Mo3VTeSSe6 (Pm) by r2SCAN -> electronic DOS in a window of about ±0.4 eV centered on the Fermi energy 0.357 states/eV per atom
Al2 Ti1 (#141), Ta_Ti defect, on 1 of 8 sublattice sites by MS1 -> electronic DOS in a window of about ±0.4 eV centered on the Fermi energy 0.434 states/eV per atom
Ca2YAg (P4mm), neutral Ag vacancy, 32-atom cell by MS-B86bl -> electronic DOS in a window of about ±0.4 eV centered on the Fermi energy 1.072 states/eV per atom
Hf2MoFe3 (R-3m) by r2SCAN (remark: not the ground state) -> electronic DOS in a window of about ±0.4 eV centered on the Fermi energy 0.677 states/eV per atom, spin polarisation near the Fermi level 19.90 %, maximum local spin moment 2.413 μB
Bi2 La3 Te1 (#164), neutral Te_i defect, supercell size: 24 atoms by MS0 -> electronic DOS in a window of about ±0.4 eV centered on the Fermi energy 0.336 states/eV per atom
As1 Ba2 (#225), neutral Ba_As defect, supercell size: 24 atoms by PBEsol -> electronic DOS in a window of about ±0.4 eV centered on the Fermi energy 0.901 states/eV per atom
La2Pd3Ga4Sn (P-4m2), neutral Ga interstitial, 30-atom cell by PBEsol -> electronic DOS in a window of about ±0.4 eV centered on the Fermi energy 0.454 states/eV per atom
Ga1 Mg1 Ni1 (#189) by r2SCAN -> electronic DOS in a window of about ±0.4 eV centered on the Fermi energy 0.471 states/eV per atom
Pb7 Sn2 (#162) by r2SCAN -> electronic DOS in a window of about ±0.4 eV centered on the Fermi energy 0.449 states/eV per atom
theta-tantalum(III) nitride (#187), H_N defect, with 12.5% hydrogen by HSE12 -> electronic DOS in a window of about ±0.4 eV centered on the Fermi energy 0.240 states/eV per atom
Au1 Ba2 Ca1 (#160) by HSE06 -> electronic DOS in a window of about ±0.4 eV centered on the Fermi energy 0.931 states/eV per atom
Ti2Rh9Zn (P4/mmm), neutral Ti-on-Zn antisite, 48-atom cell by PBEsol -> electronic DOS in a window of about ±0.4 eV centered on the Fermi energy 0.898 states/eV per atom
Ir1 La4 O7 (#12) by PBEsol -> electronic DOS in a window of about ±0.4 eV centered on the Fermi energy 0.196 states/eV per atom
BaLaSi2 (P21/m), Lu substituting for Ba, 1 in 8 by PBEsol -> electronic DOS in a window of about ±0.4 eV centered on the Fermi energy 0.673 states/eV per atom
Hf1 Mo1 O4 (#65), neutral Vac_O defect (next to 1 Hf and 2 Mo), supercell size: 24 atoms by r2SCAN+D3(BJ)-ATM (remark: doubtful: the average over energy may be far from the value at the Fermi level itself, and can even change the other way) -> electronic DOS in a window of about ±0.4 eV centered on the Fermi energy 0.240 states/eV per atom, spin polarisation near the Fermi level 81.05 %
In1 Ir2 Zr1 (#123), Hf_Zr defect, on 1 of 8 sublattice sites by HSE06 -> electronic DOS in a window of about ±0.4 eV centered on the Fermi energy 0.259 states/eV per atom
Ba5 Ga1 (#123), Sr_Ba defect (site 2 of 3), on 1 of 20 sublattice sites by PBEsol -> electronic DOS in a window of about ±0.4 eV centered on the Fermi energy 1.371 states/eV per atom
In1 La3 Ru1 (#161) by PBEsol -> electronic DOS in a window of about ±0.4 eV centered on the Fermi energy 0.864 states/eV per atom
Hf1 Ir2 Zn1 (#225), neutral Vac_Hf defect, supercell size: 32 atoms by mBEEF (remark: doubtful) -> electronic DOS in a window of about ±0.4 eV centered on the Fermi energy 0.318 states/eV per atom
Co3 Mn4 Ru1 (#47), Ag_Ru defect, on 1 of 4 sublattice sites by r2SCAN -> electronic DOS in a window of about ±0.4 eV centered on the Fermi energy 0.794 states/eV per atom, spin polarisation near the Fermi level 57.62 %, total magnetization of the cell 64.04 μB, maximum local spin moment 3.262 μB
Ti2Pt2Cu2InAl (P-4m2), neutral Cu vacancy, 32-atom cell by SG4 -> electronic DOS in a window of about ±0.4 eV centered on the Fermi energy 0.469 states/eV per atom
Fe4 Pt1 Rh1 (#216), neutral Fe_Pt defect, supercell size: 24 atoms by HSE06 -> electronic DOS in a window of about ±0.4 eV centered on the Fermi energy 0.391 states/eV per atom, spin polarisation near the Fermi level -43.68 %, total magnetization of the cell 54.42 μB, maximum local spin moment 3.483 μB
ZrNbCN (Pmm2), neutral Nb vacancy (next to 4 C and 2 N), 32-atom cell by HSE06 -> electronic DOS in a window of about ±0.4 eV centered on the Fermi energy 0.245 states/eV per atom
Cu3 Sn1 (#194), Ge_Cu defect, on 1 of 18 sublattice sites by r2SCAN -> electronic DOS in a window of about ±0.4 eV centered on the Fermi energy 0.250 states/eV per atom